DFT results

ωB97X-D3(BJ) run on gaseous Ni(CO)3(CNMe)⁻, doublet, in loosely held pieces, anion of: tricarbonyl(methyl isocyanide)nickel finished: shortest Ni-C distance = 1.773 Å